Simulation summary

* Ta7Mo (P2/m), Ti substituting for Ta (site 2 of 4), 1 in 28: DFT (PBEsol) ΔE_sub 0.11 eV
* Ba2HgSb2 (Cmc21), (100) surface, 9.7 Å film: vdW-DF-cx calculated direct band gap 1.040 eV
* SrCa₂ZnN (Pmmm): HSEsol density of states within about 0.4 eV of the Fermi energy 0.530 states/eV per atom
* ordered Zr₀.₅Ti₀.₅SiO₄ (Cm), niobium substituting for titanium (Nb_Ti), substitution level 1/4: r2SCAN+D3(BJ)-ATM total magnetic moment per cell 1 μB, largest local magnetic moment (spin contribution) 0.468 μB
* Pd₂Ni₂Zn₃ (R-3m), (10-11) slab, film 3.5 angstroms in thickness: HSE06 hybrid DFT work function Φ 4.14 eV
* ordered Hg₀.₅Zn₀.₅S₀.₅Te₀.₅ (I2₁2₁2₁), neutral vacancy on the zinc sublattice (V_Zn), 32 atoms/cell: HISS calculated widest DOS gap near the Fermi level E_F 1.747 eV, calculated HOMO-LUMO energy gap ΔE_HL 1.747 eV
* Fe2Co2Al (R-3m), (0001) surface, 12.4 Å film: DFT-LDA (remark: doubtful: it includes the strain energy of another functional's geometry) surface energy σ 2.96 J/m²
* Y₂Ta₂C₃ (C2/m), (001) slab, film 5.4 angstroms in thickness: r2SCAN+D3(BJ) density of states within about 0.2 eV of the Fermi energy 0.628 states/eV per atom